Computed values

Q: What does r2SCAN meta-GGA give for an O atom (bonded to 2 Ga and 1 Zn; 3.43 Å from the defect) at an O vacancy (charge 0; the missing O was bonded to 1 In and 3 Ga; nearest metals Ga at 1.4 Å, In at 2.0 Å, Ga at 2.3 Å, Ga at 2.6 Å and Ga at 3.5 Å) in non-crystalline In–Ga–Zn oxide with [In]:[Ga]:[Zn] = 1:2:1 (remark: such values missed their lab check; a learned potential made the glass)?
A: The quadrupole coupling C_Q of ¹⁷O is 4.69 MHz and the field-gradient asymmetry η is 0.84.

Task: estimate the HSE06 on r2SCAN geometries result for an O atom (bonded to 4 Zn; 2.82 Å from the defect) at an O vacancy holding two H (charge +2; as one H on metal and a hydroxyl; the missing O was bonded to 4 Zn; nearest metals Zn at 1.7 Å, Zn at 2.0 Å, Zn at 2.2 Å, Zn at 2.6 Å and In at 3.1 Å) in non-crystalline In-Zn oxide of metal composition In:Zn = 1:5 (remark: such values missed their lab check; a learned potential made the glass; includes a lasting rearrangement of the glass).
Answer: quadrupole coupling C_Q of ¹⁷O -2.62 MHz

Task: estimate the LAK on r2SCAN geometries result for an O atom (bonded to 1 In and 2 Ga; to 2 Ga and 1 Zn without the defect; 2.50 Å from the defect) at an O vacancy holding one H (charge +1; as H on metal; the missing O was bonded to 1 In and 2 Ga; nearest metals Ga at 2.0 Å, In at 2.1 Å, Ga at 2.2 Å, Ga at 3.1 Å and In at 3.6 Å) in non-crystalline In–Ga–Zn oxide with [In]:[Ga]:[Zn] = 1:4:1 (remark: such values missed their lab check; a learned potential made the glass).
Answer: quadrupole coupling C_Q of ¹⁷O -4.04 MHz

Q: What does r2SCAN meta-GGA give for an O atom (bonded to 2 In and 2 Zn; 3.79 Å from the defect) at interstitial H (charge -1; as H on metal; nearest metals Zn at 1.7 Å, Zn at 1.8 Å, Zn at 2.8 Å, Zn at 3.1 Å and In at 3.5 Å) in non-crystalline In-Zn oxide of metal composition In:Zn = 1:1 (remark: such values missed their lab check; a learned potential made the glass; usually not the lowest form at this charge)?
A: The quadrupole coupling C_Q of ¹⁷O is 2.68 MHz and the field-gradient asymmetry η is 0.39.

Task: estimate the LAK on r2SCAN geometries result for an O atom (bonded to 1 In and 3 Zn; 2.98 Å from the defect) at an O vacancy holding one H (charge -1; as H on metal; the missing O was bonded to 2 In and 2 Zn; nearest metals In at 1.9 Å, Zn at 2.1 Å, Zn at 2.1 Å, In at 2.2 Å and Zn at 3.5 Å) in non-crystalline In-Zn oxide of metal composition In:Zn = 1:2 (remark: such values missed their lab check; a learned potential made the glass; it may ionize in a larger cell; metals trap two of the electrons, and in HSE06 such forms are almost never as stable as charge +1; the sign means little, as η is near 1).
Answer: quadrupole coupling C_Q of ¹⁷O -1.61 MHz

Q: What does LAK on r2SCAN geometries give for an O atom (bonded to 2 Ga and 1 Zn; 3.41 Å from the defect) at an O vacancy holding one H (charge +1; as H on metal; the missing O was bonded to 3 Ga; nearest metals Ga at 1.9 Å, Ga at 2.4 Å, Ga at 2.8 Å, Zn at 2.9 Å and Zn at 3.4 Å) in non-crystalline Ga-Zn oxide of metal composition Ga:Zn = 1:1 (remark: such values missed their lab check; a learned potential made the glass)?
A: The quadrupole coupling C_Q of ¹⁷O is 4.36 MHz.

Q: What does LAK on r2SCAN geometries give for an O atom (bonded to 2 Ga and 1 Zn at 1.85 to 1.93 Å) in non-crystalline In–Ga–Zn oxide with [In]:[Ga]:[Zn] = 1:3:2 (quenched sample no. 8, free of defects) (remark: such values missed their lab check; a learned potential made the glass)?
A: The quadrupole coupling C_Q of ¹⁷O is 4.42 MHz.

Q: What does r2SCAN meta-GGA give for an O atom (bonded to 2 In and 1 Zn; 3.06 Å from the defect) at interstitial H (charge -1; as H on metal; nearest metals Zn at 1.8 Å, In at 1.9 Å, In at 2.9 Å, In at 3.3 Å and In at 3.4 Å) in non-crystalline In–Ga–Zn oxide with [In]:[Ga]:[Zn] = 10:1:1 (remark: such values missed their lab check; a learned potential made the glass; the structure isn't a minimum in HSE06; usually not the lowest form at this charge)?
A: The quadrupole coupling C_Q of ¹⁷O is 2.26 MHz and the field-gradient asymmetry η is 0.60.

Q: What does HSE06 on r2SCAN geometries give for an O atom (bonded to 1 In and 3 Zn; 3.11 Å from the defect) at an O vacancy holding one H (charge -1; as H on metal; the missing O was bonded to 2 In and 2 Zn; nearest metals In at 2.0 Å, Zn at 2.0 Å, In at 2.1 Å, Zn at 2.3 Å and Ga at 3.4 Å) in non-crystalline In–Ga–Zn oxide with [In]:[Ga]:[Zn] = 2:1:2 (remark: such values missed their lab check; a learned potential made the glass; it may ionize in a larger cell; metals trap two of the electrons, and in HSE06 such forms are almost never as stable as charge +1)?
A: The quadrupole coupling C_Q of ¹⁷O is -3.10 MHz.

Task: estimate the r2SCAN with semicore states result for an O atom (bonded to 3 Ga at 1.86 to 1.93 Å) (the 2nd highest in coupling of 3 such) in amorphous Ga2O3 (defect-free, quenched sample 5) (remark: such values missed their lab check; a learned potential made the glass).
Answer: quadrupole coupling C_Q of ¹⁷O 5.45 MHz

Task: estimate the LAK on r2SCAN geometries result for an O atom (bonded to 3 In and 1 Ga at 2.07 to 2.51 Å) in non-crystalline In-Ga oxide of metal composition In:Ga = 3:1 (quenched sample no. 8, free of defects) (remark: such values missed their lab check; a learned potential made the glass).
Answer: quadrupole coupling C_Q of ¹⁷O 2.59 MHz

Task: estimate the LAK on r2SCAN geometries result for an O atom (bonded to 2 In and 1 Ga; 2.98 Å from the defect) at an O vacancy holding one H (charge +1; as H on metal; the missing O was bonded to 1 In and 2 Ga; nearest metals Ga at 1.9 Å, Ga at 2.5 Å, In at 2.6 Å, In at 2.9 Å and Ga at 3.6 Å) in non-crystalline In-Ga oxide of metal composition In:Ga = 2:1 (remark: such values missed their lab check; a learned potential made the glass).
Answer: quadrupole coupling C_Q of ¹⁷O 3.86 MHz

Task: estimate the r2SCAN meta-GGA result for an O atom (bonded to 3 In and 1 Zn; 2.97 Å from the defect) at interstitial H (charge -1; as a hydroxyl; nearest metals In at 2.4 Å, In at 2.5 Å, In at 2.6 Å, Zn at 2.6 Å and In at 2.9 Å) in non-crystalline In-Zn oxide of metal composition In:Zn = 2:1 (remark: such values missed their lab check; a learned potential made the glass; the structure isn't a minimum in HSE06; it may ionize in a larger cell; metals trap two of the electrons, and in HSE06 such forms are almost never as stable as charge +1; includes a lasting rearrangement of the glass; the sign means little, as η is near 1).
Answer: quadrupole coupling C_Q of ¹⁷O 1.74 MHz and field-gradient asymmetry η 0.92

Task: estimate the HSE06 on r2SCAN geometries result for an O atom (bonded to 2 Ga and 1 Zn; 3.96 Å from the defect) at interstitial H (charge -1; as H on metal; nearest metals Zn at 1.6 Å, Ga at 1.8 Å, Ga at 2.7 Å, Ga at 2.8 Å and Ga at 2.8 Å) in amorphous Ga-Zn oxide (Ga:Zn = 5:1) (remark: such values missed their lab check; a learned potential made the glass; usually not the lowest form at this charge).
Answer: quadrupole coupling C_Q of ¹⁷O 4.81 MHz

Task: estimate the LAK on r2SCAN geometries result for an O atom (bonded to 2 In and 1 Ga at 1.78 to 2.18 Å) in non-crystalline In–Ga–Zn oxide with [In]:[Ga]:[Zn] = 3:1:1 (quenched sample no. 5, free of defects) (remark: such values missed their lab check; a learned potential made the glass).
Answer: quadrupole coupling C_Q of ¹⁷O 4.07 MHz

Task: estimate the LAK on r2SCAN geometries result for an O atom (bonded to 1 In, 1 Ga and 1 Zn; 2.99 Å from the defect) at an O vacancy holding two H (charge +2; as one H on metal and a hydroxyl; the missing O was bonded to 1 In, 1 Ga and 2 Zn; nearest metals Zn at 2.0 Å, Zn at 2.0 Å, In at 2.2 Å, Ga at 2.4 Å and Zn at 3.4 Å) in non-crystalline In–Ga–Zn oxide with [In]:[Ga]:[Zn] = 1:1:2 (remark: such values missed their lab check; a learned potential made the glass).
Answer: quadrupole coupling C_Q of ¹⁷O 5.46 MHz

Q: What does LAK on r2SCAN geometries give for an O atom (bonded to 1 Ga and 3 Zn at 1.89 to 2.14 Å) in non-crystalline Ga-Zn oxide of metal composition Ga:Zn = 2:1 (quenched sample no. 4, free of defects) (remark: such values missed their lab check; a learned potential made the glass)?
A: The quadrupole coupling C_Q of ¹⁷O is 2.57 MHz.

Q: What does r2SCAN meta-GGA give for an O atom (bonded to 1 In and 2 Ga; 1.59 Å from the defect) at an O vacancy (charge +2; the missing O was bonded to 3 Ga; nearest metals Ga at 1.8 Å, Ga at 2.3 Å, Ga at 2.4 Å, Ga at 2.5 Å and In at 3.5 Å) in non-crystalline In-Ga oxide of metal composition In:Ga = 1:5 (remark: such values missed their lab check; a learned potential made the glass)?
A: The quadrupole coupling C_Q of ¹⁷O is 4.58 MHz and the field-gradient asymmetry η is 0.73.

Task: estimate the LAK on r2SCAN geometries result for an O atom (bonded to 1 In and 2 Ga at 1.82 to 2.15 Å) in non-crystalline In-Ga oxide of metal composition In:Ga = 1:2 (quenched sample no. 4, free of defects) (remark: such values missed their lab check; a learned potential made the glass).
Answer: quadrupole coupling C_Q of ¹⁷O 4.55 MHz

Q: What does LAK on r2SCAN geometries give for an O atom (bonded to 2 Ga and 1 Zn at 1.83 to 1.94 Å) in non-crystalline In–Ga–Zn oxide with [In]:[Ga]:[Zn] = 1:3:6 (quenched sample no. 7, free of defects) (remark: such values missed their lab check; a learned potential made the glass)?
A: The quadrupole coupling C_Q of ¹⁷O is 5.34 MHz.

Task: estimate the LAK on r2SCAN geometries result for an O atom (bonded to 2 Ga and 1 Zn at 1.86 to 1.97 Å) in non-crystalline Ga-Zn oxide of metal composition Ga:Zn = 1:2 (quenched sample no. 5, free of defects) (remark: such values missed their lab check; a learned potential made the glass).
Answer: quadrupole coupling C_Q of ¹⁷O 4.52 MHz

Task: estimate the r2SCAN meta-GGA result for an O atom (bonded to 2 In, 1 Ga and 1 Zn; 3.18 Å from the defect) at an O vacancy with one H 6.8 Å away (charge +1; as H on metal; the missing O was bonded to 2 In, 1 Ga and 1 Zn; the metals nearest to the vacant site are Zn at 1.9 Å, In at 1.9 Å, Ga at 2.3 Å, In at 2.5 Å and In at 3.4 Å) in non-crystalline In–Ga–Zn oxide with [In]:[Ga]:[Zn] = 3:2:1 (remark: such values missed their lab check; a learned potential made the glass; includes a lasting rearrangement of the glass).
Answer: quadrupole coupling C_Q of ¹⁷O 2.75 MHz and field-gradient asymmetry η 0.49

Task: estimate the r2SCAN meta-GGA result for an O atom (bonded to 1 In and 3 Zn; 3.45 Å from the defect) at an O vacancy holding one H (charge +1; as H on metal; the missing O was bonded to 3 In; nearest metals In at 2.1 Å, In at 2.3 Å, In at 2.5 Å, Zn at 3.4 Å and In at 3.5 Å) in non-crystalline In–Ga–Zn oxide with [In]:[Ga]:[Zn] = 5:1:6 (remark: such values missed their lab check; a learned potential made the glass).
Answer: quadrupole coupling C_Q of ¹⁷O -2.58 MHz and field-gradient asymmetry η 0.62

Q: What does LAK on r2SCAN geometries give for an O atom (bonded to 1 In, 2 Ga and 1 Zn; 3.82 Å from the defect) at an O vacancy holding one H (charge -1; as H on metal; the missing O was bonded to 1 In and 2 Ga; nearest metals Ga at 1.9 Å, Ga at 2.0 Å, In at 2.3 Å, In at 3.0 Å and Zn at 3.5 Å) in non-crystalline In–Ga–Zn oxide with [In]:[Ga]:[Zn] = 2:1:1 (remark: such values missed their lab check; a learned potential made the glass; it may ionize in a larger cell; metals trap two of the electrons, and in HSE06 such forms are almost never as stable as charge +1)?
A: The quadrupole coupling C_Q of ¹⁷O is -2.53 MHz.

Task: estimate the r2SCAN meta-GGA result for an O atom (bonded to 3 In and 1 Zn; 3.65 Å from the defect) at interstitial H (charge -1; as H on metal; nearest metals Zn at 1.7 Å, Zn at 1.9 Å, In at 2.3 Å, Ga at 2.4 Å and Zn at 3.1 Å) in non-crystalline In–Ga–Zn oxide with [In]:[Ga]:[Zn] = 5:1:3 (remark: such values missed their lab check; a learned potential made the glass; usually not the lowest form at this charge; the sign means little, as η is near 1).
Answer: quadrupole coupling C_Q of ¹⁷O 2.11 MHz and field-gradient asymmetry η 0.96

Task: estimate the LAK on r2SCAN geometries result for an O atom (bonded to 1 In and 2 Ga; 3.45 Å from the defect) at an O vacancy holding one H (charge -1; as H on metal; the missing O was bonded to 3 In and 1 Ga; nearest metals Ga at 1.7 Å, In at 2.0 Å, In at 2.4 Å, In at 2.7 Å and In at 2.9 Å) in amorphous In-Ga oxide (In:Ga = 1:1) (remark: such values missed their lab check; a learned potential made the glass; the structure isn't a minimum in HSE06; it may ionize in a larger cell; metals trap two of the electrons, and in HSE06 such forms are almost never as stable as charge +1; the sign means little, as η is near 1).
Answer: quadrupole coupling C_Q of ¹⁷O -4.44 MHz

Task: estimate the r2SCAN meta-GGA result for an O atom (bonded to 4 In; 3.97 Å from the defect) at interstitial H (charge -1; as H on metal; nearest metals In at 1.8 Å, In at 2.1 Å, In at 2.8 Å, In at 3.1 Å and In at 3.2 Å) in amorphous In-Zn oxide (In:Zn = 5:1) (remark: such values missed their lab check; a learned potential made the glass; usually not the lowest form at this charge).
Answer: quadrupole coupling C_Q of ¹⁷O 1.80 MHz and field-gradient asymmetry η 0.40

Q: What does HSE06 on r2SCAN geometries give for an O atom (bonded to 1 In and 3 Ga; 3.83 Å from the defect) at interstitial H (charge -1; as H on metal; nearest metals Ga at 1.5 Å, Ga at 2.5 Å, Ga at 2.7 Å, In at 2.9 Å and In at 3.2 Å) in non-crystalline In–Ga–Zn oxide with [In]:[Ga]:[Zn] = 2:3:1 (remark: such values missed their lab check; a learned potential made the glass; usually not the lowest form at this charge)?
A: The quadrupole coupling C_Q of ¹⁷O is 4.69 MHz.

Q: What does HSE06 on r2SCAN geometries give for an O atom (bonded to 2 In and 1 Ga; 3.74 Å from the defect) at an O vacancy with one H 4.6 Å away (charge +1; as H on metal; the missing O was bonded to 1 In and 3 Zn; the metals nearest to the vacant site are Zn at 1.9 Å, Zn at 2.3 Å, In at 2.6 Å, Zn at 2.9 Å and Ga at 3.2 Å) in amorphous InGaZnO4 (cooled at 270 K/ps) (remark: such values missed their lab check; a learned potential made the glass; includes a lasting rearrangement of the glass)?
A: The quadrupole coupling C_Q of ¹⁷O is 4.56 MHz.